Computed values

When Cr on B's site in cubic BAs (F-43m) (charge +1, 2 unpaired electrons) is calculated with r2SCAN meta-GGA, the shortest Cr–As distance around Cr (×4) is 2.30 Å and the Cr–As bond-stretching stiffness for each of the 4 As atoms closest to Cr is 12.5 eV/Å².
We ran optB88-vdW//rev-vdW-DF2 on surface decomposition of AlH(CH3)Cl* to AlH(CH3)* + Cl* on the Al termination of θ-CuAl2(001) (remark: the same calculation in rev-vdW-DF2 missed its lab check) and found that its activation energy (Ea) relative to the adsorbed reactant state is 0.22 eV and its TS energy vs. gas-phase reactant is -1.56 eV.
We ran r²SCAN+rVV10 on the reaction O-SiH2(NEt2)* + NH2 → O-SiH(NEt2)* + NH3 (hydrogen abstraction by a radical; following O-H* + SiH2(NEt2)2 → O-SiH2(NEt2)* + HNEt2; the grafted Si is bonded to one O of the surface) on (101) face of α-cristobalite (SiO2) bearing 4.9 single silanols (≡Si–OH) per square nanometre (1.63 nm² cell) and found that its change in zero-point energy from the adsorbed initial state to the transition state is -0.03 eV, its ΔE_ZPE of the TS, referenced to infinitely separated reactants is 0.06 eV and its zero-point energy correction to the reaction energy (separated reactants to separated products) is 0.15 eV.
When Mo in place of one Si atom 4.5 Å below the Si-terminated hexagonal MoSi2(10-11) surface is calculated with r²SCAN+rVV10 on rescaled rev-vdW-DF2 geometries (remark: the same calculation in rev-vdW-DF2 missed its lab check on pure metals), the energy to replace one silicon atom with molybdenum using the elemental solids as reservoirs is 2.44 eV.